Relaxed structures from a DFT study of a vacancy of Ga next to a vacancy of Sb in GaSb (F-43m)

They can include metastable forms and reference structures, such as a clean host or a free molecule. Learned potentials proposed many of the starting structures, and made any amorphous part.

A periodic cell (127 Ga and 127 Sb atoms), relaxed in DD-r2SCAN (6.5% exact exchange):
254
Lattice="-12.2437 12.2437 12.2437 12.2437 -12.2437 12.2437 12.2437 12.2437 -12.2437" pbc="T T T"
Sb 10.708 10.718 -10.709
Sb 7.65 10.711 -7.652
Ga 15.307 6.132 -6.097
Ga 6.124 9.173 -6.125
Ga 12.241 9.178 -6.124
Ga 9.188 12.238 -6.128
Sb 4.587 4.585 -4.587
Sb 16.827 4.584 -4.577
Sb 7.65 7.648 -4.589
Sb 13.764 7.656 -4.577
Sb 10.713 10.711 -4.59
Sb 7.661 13.782 -4.6
Sb 4.596 16.84 -4.595
Ga 3.056 3.063 -3.052
Ga 6.12 6.115 -3.059
Ga 12.234 6.108 -3.06
Ga 18.363 6.12 -3.054
Ga 9.185 9.173 -3.064
Ga 6.148 12.223 -3.087
Sb 4.611 13.803 -1.55
Sb 1.559 16.855 -1.55
Sb 1.526 4.591 -1.523
Sb 7.647 4.585 -1.527
Sb 13.77 4.583 -1.53
Sb 19.891 4.588 -1.525
Sb 4.583 7.638 -1.523
Sb 10.713 7.649 -1.527
Sb 16.831 7.647 -1.524
Sb 7.656 10.706 -1.525
Ga 3.353 11.891 -0.292
Ga 3.063 0.01 -0.003
Ga 21.42 0.002 0.001
Ga -0.009 3.068 0.009
Ga 6.113 3.063 0.004
Ga 12.234 3.052 -0.008
Ga 18.356 3.057 -0.002
Ga 3.037 6.129 0.024
Ga 9.181 6.114 -0.004
Ga 15.3 6.113 -0.002
Ga 6.131 9.158 -0.003
Ga 12.245 9.177 0
Ga 9.202 12.235 -0.01
Ga 6.168 15.291 0.014
Ga 3.047 18.412 0.014
Sb 4.595 -1.523 1.528
Sb 16.83 -1.531 1.53
Sb 1.529 1.534 1.531
Sb 7.65 1.53 1.528
Sb 13.773 1.53 1.527
Sb 19.894 1.533 1.531
Sb -1.534 4.6 1.538
Sb 4.583 4.591 1.534
Sb 10.712 4.586 1.53
Sb 16.842 4.599 1.533
Sb 7.656 7.638 1.54
Sb 1.52 7.671 1.541
Sb 13.776 7.65 1.531
Sb 10.717 10.708 1.535
Sb 7.685 13.769 1.536
Sb 4.611 16.855 1.502
Sb 1.524 19.929 1.536
Sb 4.595 10.639 1.617
Sb -1.605 16.839 1.617
Sb -1.33 10.914 1.711
Ga -2.971 9.273 2.982
Ga 6.144 12.256 3.049
Ga 0.012 18.388 3.049
Ga 9.188 -3.055 3.067
Ga 3.07 -3.042 3.07
Ga -0.001 0.005 3.061
Ga 6.124 0.006 3.064
Ga 12.243 0 3.056
Ga 18.367 -0.004 3.054
Ga 3.051 3.068 3.07
Ga 9.177 3.06 3.059
Ga 15.307 3.063 3.051
Ga -0.012 6.145 3.072
Ga 6.107 6.12 3.07
Ga 12.24 6.124 3.054
Ga 9.177 9.184 3.063
Ga -3.06 21.422 3.063
Ga 2.94 9.201 3.196
Ga -3.044 15.185 3.197
Ga 3.353 15.597 3.414
Sb 1.35 10.914 4.39
Sb -1.33 13.594 4.39
Sb 4.586 -4.588 4.598
Sb 10.713 -4.593 4.594
Sb 1.526 -1.526 4.596
Sb 7.65 -1.53 4.594
Sb 13.77 -1.535 4.587
Sb -1.532 1.535 4.592
Sb 4.586 1.531 4.592
Sb 10.708 1.526 4.587
Sb 16.839 1.533 4.584
Sb -4.585 4.604 4.591
Sb 1.523 4.6 4.594
Sb 7.648 4.588 4.591
Sb 13.776 4.595 4.584
Sb 4.58 7.648 4.595
Sb -1.525 7.699 4.586
Sb 10.71 7.651 4.591
Sb -4.545 10.719 4.586
Sb 7.641 10.705 4.599
Sb -4.597 16.825 4.595
Sb -1.539 19.886 4.599
Sb 4.595 13.688 4.665
Sb 1.444 16.839 4.665
Ga 0.078 9.273 6.032
Ga -2.971 12.322 6.032
Ga 9.185 -6.119 6.131
Ga 6.124 -3.058 6.131
Ga 12.241 -3.059 6.127
Ga 3.06 0.002 6.127
Ga 9.184 -0.002 6.127
Ga 15.314 -0.009 6.102
Ga 0 3.067 6.124
Ga 6.113 3.065 6.123
Ga 12.234 3.07 6.102
Ga 18.371 3.066 6.11
Ga -3.041 6.15 6.102
Ga 3.053 6.126 6.134
Ga 9.173 6.125 6.119
Ga 15.309 6.127 6.11
Ga -6.094 9.203 6.102
Ga 6.1 9.173 6.131
Ga 12.237 9.189 6.116
Ga 2.941 12.108 6.104
Ga 9.177 12.242 6.12
Ga -0.136 15.184 6.104
Ga -6.118 15.298 6.134
Ga 6.131 15.308 6.146
Ga -3.071 18.345 6.131
Sb 13.764 -4.606 7.648
Sb 16.83 -1.538 7.648
Sb 7.638 1.521 7.648
Sb 13.768 1.525 7.619
Sb -1.531 4.604 7.646
Sb 10.706 4.586 7.648
Sb -4.585 7.659 7.645
Sb 1.515 7.682 7.623
Sb 13.782 7.661 7.643
Sb -7.64 10.713 7.646
Sb -1.525 10.719 7.605
Sb -4.562 13.76 7.623
Sb 1.52 13.764 7.634
Sb 10.713 -7.656 7.656
Sb 7.65 -4.593 7.657
Sb 4.588 -1.53 7.656
Sb 10.705 -1.538 7.663
Sb 1.529 1.533 7.654
Sb 4.585 4.588 7.657
Sb 7.648 7.65 7.654
Sb 4.58 10.71 7.657
Sb 10.71 10.713 7.654
Sb 7.656 13.764 7.666
Sb -1.535 16.824 7.657
Ga 15.29 3.047 9.136
Ga 9.181 -9.179 9.191
Ga 12.234 -6.123 9.197
Ga 3.064 -3.062 9.191
Ga 9.173 -3.07 9.204
Ga 15.307 -3.086 9.173
Ga 0.006 -0.004 9.181
Ga 6.12 -0.009 9.197
Ga 12.255 0.012 9.16
Ga -3.049 3.066 9.177
Ga 3.062 3.056 9.192
Ga 9.158 3.064 9.173
Ga -6.113 6.131 9.174
Ga 0.01 6.14 9.164
Ga 6.114 6.12 9.184
Ga 12.222 6.148 9.157
Ga -9.178 9.195 9.177
Ga -3.041 9.203 9.155
Ga 3.053 9.17 9.179
Ga 9.173 9.185 9.18
Ga -0.012 12.232 9.159
Ga 6.107 12.234 9.184
Ga -6.104 12.254 9.164
Ga -3.074 15.298 9.179
Ga 3.037 15.281 9.176
Sb 10.712 -10.713 10.718
Sb 10.709 -4.596 10.724
Sb 13.687 -1.604 10.709
Sb 1.53 -1.531 10.718
Sb 7.647 -1.534 10.724
Sb 10.639 1.444 10.709
Sb -1.523 1.532 10.709
Sb 4.591 1.527 10.721
Sb -4.588 4.597 10.708
Sb 1.528 4.599 10.705
Sb 7.638 4.584 10.721
Sb 4.585 7.647 10.717
Sb -7.648 7.656 10.708
Sb -1.531 7.659 10.7
Sb 10.706 7.656 10.718
Sb -10.712 10.721 10.709
Sb -4.585 10.713 10.7
Sb 1.523 10.711 10.704
Sb 7.648 10.713 10.716
Sb -7.645 13.772 10.705
Sb -1.534 13.767 10.704
Sb 4.583 13.771 10.713
Ga 11.89 3.353 11.951
Ga 0.009 3.063 12.241
Ga -3.049 6.128 12.239
Ga 3.062 6.113 12.248
Ga 9.158 6.132 12.24
Ga -6.117 9.195 12.239
Ga 0.001 9.181 12.238
Ga 6.113 9.182 12.24
Ga 12.234 9.202 12.234
Ga -3.063 12.245 12.238
Ga 3.051 12.235 12.236
Ga 9.17 -6.118 12.251
Ga 6.125 -3.073 12.251
Ga 3.068 -0.009 12.253
Ga 6.128 3.037 12.267
Ga 12.107 -3.043 12.364
Ga 9.2 -0.136 12.364
Sb 7.681 -4.562 13.789
Sb 4.6 -1.533 13.781
Sb 1.534 1.53 13.775
Sb 7.67 1.52 13.784
Sb -1.523 4.595 13.772
Sb 4.591 4.583 13.778
Sb -4.583 7.661 13.766
Sb 1.529 7.65 13.771
Sb 7.638 7.656 13.784
Sb -1.531 10.713 13.77
Ga 9.18 -9.177 15.304
Ga 6.14 -6.103 15.295
Ga 3.066 -3.063 15.304
Ga 0.004 0 15.305
Ga 6.145 -0.012 15.316
Ga -3.042 3.07 15.313
Ga 3.068 3.052 15.313
Ga -6.096 6.148 15.326
Ga 0.006 6.124 15.308
Ga 6.12 6.108 15.314
Ga 3.06 9.177 15.303
Sb 4.604 -4.585 16.835
Sb 1.535 -1.531 16.836
Sb -1.526 1.526 16.84
Sb 4.6 1.523 16.838
Sb -4.588 4.586 16.842
Sb 1.53 4.586 16.836
Sb 4.588 7.648 16.835
Ga 3.066 0.001 18.367
Ga 0.001 3.06 18.371
Ga 3.064 6.113 18.366
Sb 1.533 1.53 19.898
Ga -0.004 0.006 21.424

A periodic cell (127 Ga and 127 Sb atoms, charge -2), relaxed in DD-r2SCAN (6.5% exact exchange):
254
Lattice="-12.2437 12.2437 12.2437 12.2437 -12.2437 12.2437 12.2437 12.2437 -12.2437" pbc="T T T"
Ga 12.238 12.244 -9.18
Sb 7.655 10.701 -7.654
Sb 16.822 7.65 -7.647
Sb 13.768 10.708 -7.65
Sb 10.707 13.778 -7.646
Ga 15.304 6.119 -6.099
Ga 6.113 9.186 -6.114
Ga 12.231 9.16 -6.135
Ga 9.169 12.244 -6.114
Sb 4.598 4.599 -4.591
Sb 16.826 4.583 -4.567
Sb 7.645 7.654 -4.589
Sb 13.761 7.653 -4.577
Sb 10.702 10.704 -4.593
Sb 7.627 13.777 -4.579
Ga 3.06 3.072 -3.059
Ga 9.165 3.068 -3.058
Ga 12.221 6.115 -3.053
Ga 18.364 6.121 -3.052
Ga 12.242 12.239 -3.068
Ga 6.102 6.148 -3.044
Ga 3.034 9.244 -3.01
Ga 9.155 9.193 -3.048
Ga 6.073 12.257 -3.034
Sb 4.592 1.533 -1.535
Sb 16.834 1.522 -1.525
Sb 1.533 4.605 -1.526
Sb 7.633 4.605 -1.523
Sb 13.765 4.591 -1.525
Sb 4.562 7.685 -1.511
Sb 10.695 7.664 -1.523
Sb 7.612 10.728 -1.514
Sb 4.5 13.779 -1.507
Sb 10.708 13.771 -1.536
Sb 1.534 16.745 -1.507
Sb 7.642 16.834 -1.539
Sb 4.589 19.886 -1.539
Ga 3.053 0.005 -0.006
Ga 9.174 0.003 -0.003
Ga 0.001 3.074 0.003
Ga 6.104 3.074 0.008
Ga 12.22 3.068 0.001
Ga 18.364 3.057 0.001
Ga 15.3 6.122 0.001
Ga 3.026 6.162 0.03
Ga 9.123 6.173 0.01
Ga 12.235 9.188 0.004
Ga 5.964 9.326 0.039
Ga 9.169 12.248 -0.001
Ga 6.112 15.269 -0.037
Ga 3.025 18.356 -0.037
Ga 0.004 21.413 -0.001
Ga 2.56 12.709 0.078
Ga 0.465 14.804 0.078
Sb 1.53 1.536 1.537
Sb 7.643 1.536 1.529
Sb 13.772 1.529 1.525
Sb 19.902 1.529 1.532
Sb -1.519 4.612 1.532
Sb 4.577 4.611 1.535
Sb 10.681 4.619 1.524
Sb 16.843 4.6 1.531
Sb 1.515 7.718 1.538
Sb 7.565 7.731 1.523
Sb 13.772 7.659 1.532
Sb 10.701 10.717 1.535
Sb 4.322 10.924 1.486
Sb 7.634 13.771 1.532
Sb -1.32 16.566 1.486
Sb 4.603 16.848 1.49
Sb 1.527 19.878 1.532
Sb -1.528 22.945 1.535
Sb -1.334 10.911 1.71
Ga -3.049 3.073 3.05
Ga -2.967 9.278 2.981
Ga 6.053 12.228 3.007
Ga -0.017 18.297 3.007
Ga 9.181 -3.062 3.061
Ga 6.11 0.002 3.056
Ga 12.241 -0.002 3.057
Ga 18.37 -0.009 3.057
Ga 3.059 3.075 3.073
Ga 9.174 3.069 3.061
Ga 15.307 3.064 3.053
Ga 12.233 6.127 3.057
Ga 0.005 6.17 3.062
Ga 6.099 6.15 3.072
Ga 9.154 9.19 3.062
Ga 2.967 9.303 3.139
Ga 12.243 12.239 3.064
Ga -2.942 15.212 3.139
Ga 9.176 15.295 3.055
Ga -3.054 21.398 3.062
Ga 3.05 21.421 3.055
Ga 3.303 15.548 3.348
Sb 1.331 10.919 4.411
Sb -1.325 13.575 4.411
Sb 7.64 -1.532 4.583
Sb 13.776 -1.533 4.585
Sb 4.595 1.535 4.601
Sb 10.71 1.533 4.585
Sb 16.837 1.527 4.582
Sb -4.574 4.606 4.579
Sb 1.527 4.612 4.592
Sb 7.644 4.602 4.589
Sb 13.77 4.594 4.582
Sb -1.521 7.703 4.588
Sb 4.56 7.695 4.567
Sb 10.7 7.655 4.589
Sb -4.542 10.723 4.588
Sb 7.607 10.721 4.574
Sb 13.777 10.708 4.598
Sb 10.707 13.769 4.594
Sb -4.55 16.805 4.567
Sb 7.649 16.823 4.596
Sb -1.524 19.851 4.574
Sb 4.584 13.698 4.662
Sb 1.454 16.828 4.662
Ga 0.078 9.273 6.046
Ga -2.972 12.322 6.046
Ga 9.18 -6.125 6.125
Ga 15.304 -6.105 6.141
Ga 6.118 -3.063 6.125
Ga 12.241 -3.069 6.112
Ga 3.059 -0.002 6.123
Ga 9.174 -0.002 6.112
Ga 15.294 0.012 6.121
Ga 0.004 3.072 6.119
Ga 6.138 3.061 6.141
Ga 12.255 3.051 6.121
Ga 18.382 3.068 6.094
Ga 3.065 6.149 6.121
Ga 9.185 6.113 6.13
Ga 15.311 6.139 6.094
Ga -3.037 6.153 6.099
Ga -6.092 9.207 6.099
Ga 6.103 9.174 6.126
Ga 12.243 9.169 6.129
Ga 2.941 12.118 6.101
Ga 9.159 12.232 6.109
Ga -0.126 15.185 6.101
Ga -6.096 15.31 6.121
Ga 6.118 15.305 6.145
Ga -3.071 18.348 6.126
Sb 10.693 -1.55 7.621
Sb -1.532 4.602 7.647
Sb 16.854 4.611 7.604
Sb -4.581 7.663 7.643
Sb 1.52 7.679 7.633
Sb -7.643 10.712 7.647
Sb -1.527 10.717 7.622
Sb -4.566 13.765 7.633
Sb 1.52 13.765 7.646
Sb 10.715 -7.651 7.656
Sb 7.646 -4.596 7.652
Sb 13.772 -4.564 7.676
Sb 4.592 -1.527 7.656
Sb 16.818 -1.522 7.656
Sb 1.53 1.534 7.652
Sb 7.679 1.529 7.676
Sb 13.77 1.527 7.664
Sb 4.598 4.599 7.653
Sb 10.721 4.575 7.656
Sb 7.653 7.646 7.654
Sb 13.776 7.628 7.664
Sb 4.582 10.71 7.656
Sb 10.703 10.703 7.65
Sb 7.652 13.762 7.667
Sb -1.535 16.826 7.656
Ga 15.342 3.099 9.14
Ga 9.183 -9.18 9.189
Ga 12.235 -6.107 9.193
Ga 3.063 -3.06 9.189
Ga 9.176 -3.067 9.187
Ga 6.136 -0.007 9.193
Ga 12.207 -0.036 9.162
Ga 9.243 3.034 9.234
Ga -3.062 3.065 9.173
Ga 3.072 3.061 9.185
Ga -6.115 6.13 9.159
Ga 0.011 6.135 9.168
Ga 6.147 6.103 9.2
Ga 12.256 6.074 9.209
Ga -3.043 9.201 9.163
Ga 3.067 9.166 9.186
Ga 9.192 9.155 9.195
Ga -0.01 12.235 9.17
Ga 6.114 12.222 9.191
Ga 12.238 12.242 9.176
Ga -6.11 12.255 9.168
Ga 3.035 15.28 9.186
Sb 10.716 -10.714 10.718
Sb 7.655 -7.651 10.722
Sb 4.591 -4.588 10.722
Sb 10.718 -4.575 10.722
Sb 1.529 -1.526 10.718
Sb 7.668 -1.525 10.722
Sb 4.604 1.534 10.718
Sb 1.532 4.593 10.709
Sb 7.684 4.563 10.733
Sb 4.604 7.634 10.721
Sb 10.728 7.613 10.729
Sb -1.533 7.652 10.706
Sb -4.593 10.711 10.706
Sb 1.529 10.706 10.71
Sb 7.663 10.696 10.721
Sb 13.77 10.709 10.708
Sb -1.539 13.773 10.71
Sb 13.717 -1.479 10.767
Sb 10.764 1.474 10.767
Ga 9.183 -6.103 12.244
Ga 6.14 -3.06 12.244
Ga 3.074 0.002 12.247
Ga 0.004 3.054 12.238
Ga -3.062 6.116 12.233
Ga -6.129 9.183 12.233
Ga 0.002 9.175 12.241
Ga 3.067 12.221 12.244
Ga 9.187 12.236 12.247
Ga 12.136 -2.981 12.315
Ga 9.262 -0.107 12.315
Ga 6.161 3.026 12.274
Ga 9.325 5.965 12.283
Ga 3.074 6.104 12.252
Ga 6.172 9.124 12.254
Sb 7.685 -4.558 13.786
Sb 4.611 -1.518 13.776
Sb 1.535 1.531 13.78
Sb 7.717 1.516 13.781
Sb -1.534 4.582 13.768
Sb 4.61 4.577 13.779
Sb 1.535 7.643 13.773
Sb 7.73 7.565 13.766
Sb -4.593 7.651 13.766
Sb -7.662 10.711 13.768
Sb -1.534 10.71 13.768
Sb 4.618 10.682 13.768
Ga 6.143 -6.099 15.289
Ga 3.072 -3.048 15.294
Ga 6.169 0.005 15.305
Ga 3.074 3.06 15.317
Ga -6.115 6.13 15.319
Ga 0.001 6.111 15.299
Ga 6.15 6.1 15.315
Ga 3.068 9.174 15.305
Sb 4.605 -4.573 16.822
Sb 4.611 1.528 16.836
Sb 1.534 4.596 16.844
Sb -1.532 7.641 16.826
Sb 4.601 7.645 16.833
Ga 3.071 0.004 18.363
Ga -0.003 3.06 18.367
Sb 1.533 1.531 19.896
Ga 3.064 -3.061 21.417

A periodic cell (127 Ga and 127 Sb atoms, charge -2), relaxed in r2SCAN:
254
Lattice="-12.2643 12.2643 12.2643 12.2643 -12.2643 12.2643 12.2643 12.2643 -12.2643" pbc="T T T"
Ga 12.259 12.265 -9.195
Sb 16.851 7.662 -7.661
Sb 7.667 10.719 -7.667
Sb 13.791 10.726 -7.663
Sb 10.725 13.801 -7.659
Ga 15.33 6.127 -6.111
Ga 6.123 9.202 -6.124
Ga 12.252 9.176 -6.145
Ga 9.184 12.265 -6.124
Sb 4.606 4.606 -4.599
Sb 16.854 4.591 -4.576
Sb 7.659 7.667 -4.597
Sb 13.784 7.664 -4.586
Sb 10.72 10.722 -4.601
Sb 7.64 13.8 -4.587
Ga 3.065 3.077 -3.064
Ga 9.181 3.073 -3.065
Ga 12.242 6.124 -3.059
Ga 18.395 6.131 -3.057
Ga 9.171 9.208 -3.054
Ga 12.262 12.259 -3.073
Ga 3.103 15.368 -3.105
Ga 6.113 6.157 -3.049
Ga 3.039 9.259 -3.015
Ga 6.084 12.278 -3.039
Sb 1.536 4.613 -1.529
Sb 7.647 4.612 -1.526
Sb 13.789 4.599 -1.528
Sb 4.57 7.697 -1.514
Sb 10.713 7.676 -1.526
Sb 7.625 10.746 -1.517
Sb 1.479 10.784 -1.475
Sb 4.507 13.799 -1.507
Sb 10.726 13.794 -1.538
Sb 1.534 16.772 -1.507
Sb 7.655 16.862 -1.542
Sb 4.597 19.92 -1.542
Ga 3.059 0.005 -0.006
Ga 9.19 0.003 -0.003
Ga 0 3.08 0.003
Ga 6.114 3.079 0.008
Ga 12.242 3.072 0
Ga 18.395 3.062 0.001
Ga 15.326 6.132 0.001
Ga 3.031 6.172 0.03
Ga 9.14 6.181 0.01
Ga 12.256 9.203 0.003
Ga 5.978 9.338 0.039
Ga 9.184 12.269 0
Ga 6.122 15.295 -0.038
Ga 3.03 18.387 -0.038
Ga 0.004 21.449 0
Ga 2.569 12.728 0.09
Ga 0.463 14.834 0.09
Sb 1.532 1.538 1.539
Sb 7.656 1.538 1.532
Sb 13.796 1.532 1.528
Sb 19.935 1.532 1.535
Sb -1.522 4.62 1.535
Sb 4.585 4.618 1.537
Sb 10.7 4.626 1.527
Sb 16.871 4.608 1.533
Sb 1.518 7.731 1.54
Sb 7.58 7.742 1.526
Sb 13.795 7.672 1.535
Sb 10.719 10.734 1.537
Sb 4.334 10.938 1.489
Sb 7.646 13.795 1.535
Sb -1.327 16.599 1.489
Sb 4.611 16.876 1.492
Sb 1.529 19.911 1.535
Sb -1.531 22.985 1.537
Sb -1.335 10.931 1.716
Ga -2.972 9.293 2.986
Ga 6.064 12.247 3.013
Ga -0.018 18.329 3.013
Ga 9.196 -3.068 3.066
Ga 6.121 0.002 3.061
Ga 12.261 -0.002 3.063
Ga 18.4 -0.009 3.062
Ga -3.054 3.078 3.055
Ga 3.064 3.08 3.078
Ga 9.189 3.074 3.067
Ga 15.333 3.069 3.058
Ga 12.255 6.137 3.062
Ga 0.004 6.18 3.067
Ga 6.11 6.161 3.077
Ga 9.17 9.205 3.067
Ga 2.972 9.319 3.143
Ga 12.264 12.26 3.069
Ga -2.947 15.237 3.143
Ga 9.192 15.321 3.06
Ga -3.06 21.435 3.067
Ga 3.055 21.457 3.06
Ga 3.299 15.564 3.34
Sb 1.33 10.939 4.415
Sb -1.326 13.595 4.415
Sb 7.653 -1.534 4.591
Sb 13.799 -1.535 4.593
Sb 4.603 1.537 4.609
Sb 10.728 1.536 4.593
Sb 16.865 1.53 4.591
Sb -4.583 4.613 4.587
Sb 1.529 4.62 4.599
Sb 7.657 4.61 4.597
Sb 13.794 4.601 4.591
Sb -1.525 7.715 4.596
Sb 4.568 7.708 4.574
Sb 10.718 7.668 4.597
Sb -4.55 10.741 4.596
Sb 7.621 10.738 4.582
Sb 13.8 10.726 4.606
Sb 10.725 13.792 4.602
Sb -4.557 16.833 4.574
Sb 7.662 16.852 4.604
Sb -1.527 19.886 4.582
Sb 4.589 13.722 4.666
Sb 1.456 16.854 4.666
Ga 9.195 -6.135 6.135
Ga 6.128 -3.069 6.135
Ga 12.262 -3.074 6.123
Ga 3.064 -0.002 6.133
Ga 9.19 -0.002 6.123
Ga 15.319 0.012 6.133
Ga 0.004 3.077 6.129
Ga 12.276 3.055 6.133
Ga 18.413 3.073 6.106
Ga 9.201 6.124 6.14
Ga 15.337 6.149 6.106
Ga -3.043 6.163 6.109
Ga 3.07 6.159 6.13
Ga -6.103 9.222 6.109
Ga 6.113 9.189 6.136
Ga 12.264 9.185 6.14
Ga 0.077 9.289 6.055
Ga 2.945 12.14 6.108
Ga -2.976 12.342 6.055
Ga 9.175 12.253 6.12
Ga -0.125 15.21 6.108
Ga -6.106 15.335 6.13
Ga -3.076 18.379 6.136
Ga 15.33 -6.115 6.151
Ga 6.149 3.066 6.151
Ga 6.126 15.331 6.153
Sb 10.712 -1.552 7.636
Sb 16.882 4.618 7.619
Sb 1.522 7.693 7.644
Sb -1.53 10.735 7.634
Sb -4.572 13.787 7.644
Sb 10.733 -7.664 7.669
Sb 7.66 -4.604 7.666
Sb 13.795 -4.572 7.689
Sb 4.6 -1.53 7.669
Sb 16.846 -1.525 7.67
Sb 1.533 1.536 7.665
Sb 7.692 1.532 7.689
Sb 13.794 1.53 7.679
Sb -1.535 4.61 7.659
Sb 4.605 4.607 7.665
Sb 10.739 4.583 7.67
Sb 13.799 7.641 7.678
Sb -4.589 7.676 7.656
Sb 7.666 7.659 7.667
Sb -7.656 10.73 7.659
Sb 4.588 10.729 7.667
Sb 10.721 10.721 7.663
Sb 1.523 13.788 7.657
Sb 7.664 13.785 7.678
Sb -1.537 16.853 7.667
Ga 9.197 -9.195 9.203
Ga 12.256 -6.117 9.209
Ga 3.068 -3.066 9.203
Ga 9.192 -3.072 9.203
Ga 6.147 -0.008 9.209
Ga 12.229 -0.035 9.182
Ga 9.258 3.04 9.25
Ga -3.067 3.07 9.189
Ga 3.076 3.066 9.2
Ga -6.125 6.14 9.175
Ga 0.01 6.146 9.183
Ga 6.156 6.114 9.215
Ga 12.277 6.085 9.225
Ga -3.049 9.217 9.178
Ga 3.072 9.182 9.2
Ga 9.207 9.172 9.211
Ga 6.124 12.243 9.205
Ga -6.12 12.276 9.183
Ga -0.01 12.256 9.184
Ga 12.258 12.263 9.191
Ga 3.04 15.305 9.201
Sb 10.734 -10.732 10.735
Sb 7.668 -7.664 10.74
Sb 4.599 -4.596 10.74
Sb 10.737 -4.581 10.741
Sb 1.531 -1.53 10.735
Sb 7.682 -1.526 10.741
Sb 4.612 1.536 10.735
Sb 1.534 4.601 10.727
Sb 4.611 7.648 10.739
Sb 10.745 7.626 10.747
Sb -1.536 7.665 10.724
Sb -4.6 10.729 10.724
Sb 1.531 10.724 10.728
Sb 7.675 10.714 10.738
Sb 13.793 10.727 10.726
Sb -7.664 13.799 10.727
Sb -1.541 13.796 10.728
Sb 4.598 13.789 10.737
Sb 10.783 1.48 10.789
Sb 7.696 4.571 10.751
Ga 9.199 -6.113 12.264
Ga 6.15 -3.064 12.264
Ga 12.158 -2.985 12.337
Ga 9.279 -0.105 12.337
Ga 3.079 0.001 12.267
Ga 6.171 3.032 12.294
Ga 0.004 3.059 12.258
Ga 9.337 5.979 12.303
Ga -3.067 6.126 12.254
Ga 3.078 6.115 12.273
Ga 6.181 9.141 12.274
Ga -6.139 9.198 12.254
Ga 0.002 9.191 12.261
Ga 3.072 12.242 12.264
Ga 9.202 12.257 12.268
Sb 7.698 -4.566 13.809
Sb 4.619 -1.521 13.799
Sb 1.538 1.533 13.803
Sb 7.73 1.519 13.804
Sb -1.536 4.59 13.791
Sb 4.617 4.585 13.802
Sb 7.741 7.58 13.79
Sb -4.601 7.664 13.789
Sb 1.537 7.657 13.796
Sb -7.675 10.729 13.792
Sb -1.537 10.728 13.791
Sb 4.625 10.701 13.792
Ga 6.154 -6.11 15.315
Ga 3.077 -3.053 15.319
Ga 6.18 0.005 15.331
Ga 3.079 3.065 15.343
Ga -6.126 6.139 15.345
Ga 0.001 6.121 15.325
Ga 6.16 6.11 15.341
Ga 3.073 9.19 15.331
Sb 4.612 -4.582 16.851
Sb 4.619 1.53 16.863
Sb 1.537 4.604 16.873
Sb -1.535 7.654 16.855
Sb 4.609 7.657 16.862
Ga 3.076 0.004 18.394
Ga -0.003 3.065 18.398
Sb 1.535 1.534 19.929
Ga 3.069 -3.066 21.453
